DFT results

Crystal & Symmetry & System & Theory & Workfunction [eV] \\
\hline
Hg$_3$KCs$_4$F$_{12}$ & Im$\bar{3}$m, #229 & (2 1 0) surface plane & r²SCAN & 5.8 \\